CdMgGe₂As₄ [I4̄], (100) facet by r2SCAN meta-GGA → non-dissociative H₂ adsorption energy with the r2SCAN functional -0.07 eV
Al₄MnGd₂Si₂ [I4/mmm], (001) facet by r2SCAN meta-GGA → non-dissociative H₂ adsorption energy with the r2SCAN functional -0.09 eV
K₂N₃Br [R3̄m], (101̄4) facet by r2SCAN meta-GGA → non-dissociative H₂ adsorption energy with the r2SCAN functional -0.06 eV
Mo₁₅S₁₉ [P6₃/m], (101̄0) facet by r2SCAN meta-GGA → non-dissociative H₂ adsorption energy with the r2SCAN functional -0.39 eV
CdCu₂GeTeSe₃ [Cm], (010) facet by r2SCAN meta-GGA → non-dissociative H₂ adsorption energy with the r2SCAN functional -0.08 eV
ordered CeSe₀.₅S₀.₅ [P4/mmm], (110) facet by r2SCAN meta-GGA → non-dissociative H₂ adsorption energy with the r2SCAN functional -0.23 eV
wurtzite MgTe, (101̄0) facet by r2SCAN meta-GGA → non-dissociative H₂ adsorption energy with the r2SCAN functional -0.09 eV
ordered Hg₀.₅Cd₀.₅S [P3m1], (112̄0) facet by r2SCAN meta-GGA → non-dissociative H₂ adsorption energy with the r2SCAN functional -0.06 eV
Ru₂Ca₂O₇ [Fd3̄m], (110) facet by r2SCAN meta-GGA → non-dissociative H₂ adsorption energy with the r2SCAN functional -0.22 eV
CdPrKTe₃ [Cmcm], (100) facet by r2SCAN meta-GGA → non-dissociative H₂ adsorption energy with the r2SCAN functional -0.14 eV
Al₂MgSiN₄ [I4̄2m], (102) facet by r2SCAN meta-GGA → non-dissociative H₂ adsorption energy with the r2SCAN functional -0.22 eV
Cu₂DyGe₂ [I4/mmm], (103) facet by r2SCAN meta-GGA → non-dissociative H₂ adsorption energy with the r2SCAN functional -0.19 eV